Calculated properties

sphalerite-type CdTe, (In_Cd–Na_Cd) defect complex, charge 0, atom: Na with 4 Te at 2.94 to 2.98 Å, part of the defect by r2SCAN ΔSCF (remark: such values missed their lab check, which had only other elements) -> core-level Na 1s binding-energy shift (relative to Na on Cd's site at charge -1) 0.31 eV, initial-state part of the Na 1s shift (relative to Na on Cd's site at charge -1) 0.31 eV, final-state (screening) part of the Na 1s shift (relative to Na on Cd's site at charge -1) 0.00 eV